Simulation summary

According to DFT-r2SCAN, TiMn12 (P-4m2, No. 115) (remark: metallic, and in good metals electrons carry most of the heat) has a bulk over shear modulus of 1.11, a longitudinal sound speed of 4.96 km/s, a transverse sound speed of 3.17 km/s, a mean sound speed of 3.49 km/s, a Debye temperature of 422 K and a minimum lattice thermal conductivity of 1.0 W/(m K).